DFT-r2SCAN predicts that HgZn3S4 (I-42m) has an energy given off on taking up O2 of 3.72 eV per molecule and a mass that the first step takes up as O2 of 36.6 %.
DFT-r2SCAN predicts that CsYZnTe3 (Cmcm) has an energy given off on taking up O2 of 7.28 eV per molecule and a mass that the first step takes up as O2 of 2.4 %.
r2SCAN+rVV10 predicts that tin thiohypodiphosphate (R-3, No. 148) (remark: the crystal is unstable) has an energy given off on taking up O2 of 6.65 eV per molecule.
DFT-r2SCAN gives CuN₂Re (P6₃/mmc, No. 194) an energy given off on taking up O2 of 4.27 eV per molecule and a mass that the first step takes up as O2 of 11.5 %.
r2SCAN+rVV10 predicts that AgIrS₆Sn₂ (C2/m, No. 12) has an energy given off on taking up O2 of 4.27 eV per molecule and a mass that the first step takes up as O2 of 8.8 %.
r2SCAN+rVV10 gives AgK₂Sb (Cmcm, No. 63) an energy given off on taking up O2 of 6.25 eV per molecule and a mass that the first step takes up as O2 of 5.2 %.
r2SCAN+rVV10 predicts that BaFe₂S₃ (Amm2, No. 38) (species: O2) has an energy given off on taking up O2 of 5.09 eV per molecule and a mass that the first step takes up as O2 of 10.3 %.
r2SCAN+rVV10 predicts that zinc-blende mercury telluride has an energy given off on taking up O2 of 3.04 eV per molecule and a mass that the first step takes up as O2 of 9.7 %.
DFT-r2SCAN gives chalcopyrite copper gallium diselenide (I-42d, No. 122) an energy given off on taking up O2 of 4.48 eV per molecule and a mass that the first step takes up as O2 of 4.1 %.
r2SCAN+rVV10 gives Na4Ra2SnAs4 (P63cm) (remark: the crystal is unstable) an energy given off on taking up O2 of 8.65 eV per molecule.
DFT-r2SCAN predicts that Ag₂CdGeS₃Se (Pmn2₁, No. 31) has an energy given off on taking up O2 of 4.50 eV per molecule and a mass that the first step takes up as O2 of 1.1 %.
r2SCAN+rVV10 gives cobalt phosphosulfide (Pca2₁, No. 29) an energy given off on taking up O2 of 5.60 eV per molecule and a mass that the first step takes up as O2 of 39.4 %.